HfRuSb (F-43m), (110) surface, 13.2 Å film / HISS / calculated electronic band gap 0.00 eV
tetragonal FeMgO₂ (P4/mmm) / RPA@r²SCAN / excess enthalpy over a mechanical mixture of Fm3̄m FeO and Fm3̄m MgO 44.82 meV per atom
monoclinic AgMgKS₂ (P2/c) / HSE / a 7.173 Å / length of lattice vector b 5.972 Å / cell length c 6.404 Å
orthorhombic Au₈WMo₃ (Imm2) / WC (remark: doubtful: it includes the strain energy of another functional's geometry) / excess enthalpy over a mechanical mixture of Cmcm MoAu₂ and Cmcm WAu₂ -1.195 meV per atom